r2SCAN+rVV10 run on Cd4TeSe2S (space group I-42m), (110) surface finished: surface energy γ = 0.5 J m⁻²
DFT (r2SCAN) run on tetragonal CdGeLi₂S₄ (space group I4̄, #82), (211) face finished: surface energy γ = 0.6 J m⁻²
DFT (r2SCAN) run on rhombohedral BBe₂FO₃ (space group R3̄c, #167), (0001) face (remark: may be polar) finished: surface energy γ = 2.0 J m⁻²
DFT (r2SCAN) run on orthorhombic Se₃Y₂ (space group Fddd, #70), (102) face finished: surface energy γ = 0.6 J m⁻²
r2SCAN+rVV10 run on monoclinic BeCuGaSe₃ (space group Cc, #9), (101) face finished: surface energy γ = 0.6 J m⁻²
DFT (r2SCAN) run on monoclinic MoO₁₂W₄ (space group C2/m, #12), (101̄) face finished: surface energy γ = 0.8 J m⁻²
DFT (r2SCAN) run on rhombohedral N₈Sc₅Ti₃ (space group R3̄m, #166), (011̄2) face finished: surface energy γ = 1.4 J m⁻²
DFT (r2SCAN) run on tetragonal Al₂Au₇Zn (space group I4/mmm, #139), (001) face finished: surface energy γ = 0.9 J m⁻²
DFT (r2SCAN) run on tetragonal CaNdNiO₄ (space group I4mm, #107), (001) face finished: surface energy γ = 1.1 J m⁻²
DFT (r2SCAN) run on tetragonal S₃SiY₄ (space group I4/mmm, #139), (100) face finished: surface energy γ = 0.7 J m⁻²
r2SCAN+rVV10 run on YVO3 (space group Pnma), (201) surface (remark: may be polar) finished: surface energy γ = 1.8 J m⁻²
DFT (r2SCAN) run on zircon (O₄SiZr), (100) face finished: surface energy γ = 1.1 J m⁻²
DFT (r2SCAN) run on MnCo (space group Pm-3m), (210) surface finished: surface energy γ = 2.4 J m⁻²
DFT (r2SCAN) run on cubic Al₆Ca₄O₁₆S, (310) face (remark: may be polar) finished: surface energy γ = 1.4 J m⁻²
DFT (r2SCAN) run on Co2Sc2O3S2 (space group Imm2), (011) surface (remark: perhaps lowered by a distortion) finished: surface energy γ = 0.8 J m⁻²
DFT (r2SCAN) run on maldonite (Au₂Bi), (331) face finished: surface energy γ = 0.7 J m⁻²
DFT (r2SCAN) run on InO₄V-V, (110) face finished: surface energy γ = 0.9 J m⁻²
DFT (r2SCAN) run on Sm2WN4 (space group Fddd), (001) surface finished: surface energy γ = 1.2 J m⁻²
DFT (r2SCAN) run on tetragonal Ba₃O₅Si (space group I4/mcm, #140), (101) face finished: surface energy γ = 0.8 J m⁻²
DFT (r2SCAN) run on cubic TaTc (space group Pm3̄m, #221), (110) face finished: surface energy γ = 3.2 J m⁻²
r2SCAN+rVV10 run on tetragonal BiGa₂Sb (space group I4̄2d, #122), (101) face finished: surface energy γ = 0.7 J m⁻²
r2SCAN+rVV10 run on monoclinic AsPSnZn (space group Cc, #9), (201̄) face finished: surface energy γ = 0.9 J m⁻²
DFT (r2SCAN) run on orthorhombic Co₃Y (space group Cmcm, #63), (021) face finished: surface energy γ = 1.8 J m⁻²
DFT (r2SCAN) run on zincblende CdS (space group F4̄3m, #216), (100) face finished: surface energy γ = 0.6 J m⁻²
DFT (r2SCAN) run on RaPd3P2 (space group C2/m), (51-2) surface finished: surface energy γ = 0.7 J m⁻²
DFT (r2SCAN) run on hexagonal InLuO₃ (space group P6₃cm, #185), (112̄0) face finished: surface energy γ = 1.0 J m⁻²
r2SCAN+rVV10 run on tetragonal Ba₅Bi₂O₂ (space group P4/mmm, #123), (201) face (remark: may be polar) finished: surface energy γ = 0.7 J m⁻²
DFT (r2SCAN) run on CuAu-I-type AsGa₂Sb, (112) face finished: surface energy γ = 0.6 J m⁻²
r2SCAN+U run on Ba3FeSbO7 (space group I4mm), (100) surface finished: surface energy γ = 1.0 J m⁻²
DFT (r2SCAN) run on triclinic CuMn₂O₂₄P₆Ti₃ (space group P1, #1), (1̄11) face (remark: may be polar) finished: surface energy γ = 1.3 J m⁻²
DFT (r2SCAN) run on rhombohedral C₃Ga₂Ta₅ (space group R3̄m, #166), (011̄2) face finished: surface energy γ = 2.1 J m⁻²
r2SCAN+rVV10 run on orthorhombic Se₂Si (space group Ibam, #72), (100) face finished: surface energy γ = 0.1 J m⁻²